Simulation summary

Calculations on Mg diffusion in the fcc Rh matrix, away from grain boundaries with RPBE (remark: the same calculation in r2SCAN missed its lab check) yield a migration barrier of the pair of substitutional Mg and a vacancy on Rh sites of 1.68 eV.